Computed values

We ran r2SCAN on the oxygen-vacancy–hydrogen complex near the interface of Al₂SiO₅-capped GaN(0001) (1.1 Å into the amorphous Al2SiO5 from interface 2, the N face, (000-1), of GaN against Al2SiO5) (remark: one site in one model; the passivant doesn't stay bonded at the defect; its depth differs with its charge; this method missed its lab check) and found that its N-H bond length (charge state +3) is 1.017 Å, its harmonic N-H stretch wavenumber (charge state +3) is 3475 cm-1, its anharmonic N-H stretch wavenumber (charge state +3) is 3328 cm-1, its harmonic N-D stretch wavenumber (charge state +3) is 2539 cm-1 and its anharmonic N-D stretch wavenumber (charge state +3) is 2460 cm-1.

We ran r2SCAN on an N vacancy with added 2 H near the interface of Si3N4 on Si(001) (3.7 Å into the amorphous Si3N4 from interface 1) (remark: one site in one model; the passivant doesn't stay bonded at the defect; this method missed its lab check) and found that its N-H bond length (charge state +1) is 1.028 Å, its harmonic N-H stretch wavenumber (charge state +1) is 3336 cm-1, its anharmonic N-H stretch wavenumber (charge state +1) is 3175 cm-1, its harmonic N-D stretch wavenumber (charge state +1) is 2438 cm-1 and its anharmonic N-D stretch wavenumber (charge state +1) is 2352 cm-1.

We ran r2SCAN on a Si dangling bond (backed by three O) with added NH2 near the interface of SiO2 on Si0.75Ge0.25(110) strained to Si (4.3 Å into the amorphous SiO2 from interface 2) (remark: one site in one model; this method missed its lab check) and found that its N-H bond length (charge state 0) is 1.005 Å, its harmonic N-H stretch wavenumber (charge state 0) is 3651 cm-1, its anharmonic N-H stretch wavenumber (charge state 0) is 3514 cm-1, its harmonic N-D stretch wavenumber (charge state 0) is 2668 cm-1 and its anharmonic N-D stretch wavenumber (charge state 0) is 2594 cm-1.

When F on N's site with added H near the interface of Si3N4 on the polar faces of GaN (1.2 Å into the GaN from interface 1, the Ga face, (0001), of GaN against Si3N4) is calculated with r2SCAN (remark: one site in one model; its depth differs with its charge; this method missed its lab check), the N-H bond length (charge state +3) is 1.029 Å, the harmonic N-H stretch wavenumber (charge state +3) is 3310 cm-1, the anharmonic N-H stretch wavenumber (charge state +3) is 3139 cm-1, the harmonic N-D stretch wavenumber (charge state +3) is 2419 cm-1 and the anharmonic N-D stretch wavenumber (charge state +3) is 2328 cm-1.